DFT results

Crystal & System & Method & Remark & ΔE$_{B}$(Zn 2p) with respect to the pristine-film Zn average [eV] \\
\hline
amorphous InGaZnO$_{4}$ with a low mass density of 4.75 g cm⁻³ & Zn atom (neighbours O at 1.89, 1.95, 2.00 and 2.01 Å; nearest metal Zn at 2.97 Å; 3.65 Å from the defect) at an O vacancy (charge +2; the missing O was bonded to 1 In, 1 Ga and 1 Zn; nearest metals Zn at 1.7 Å, In at 2.3 Å, Ga at 2.3 Å, Ga at 3.3 Å and Zn at 3.5 Å) & r²SCAN ΔSCF & not checked against measurements; a learned potential made the glass; without the cell's charged background, about 0.2 eV higher per unit of positive charge & -0.08 \\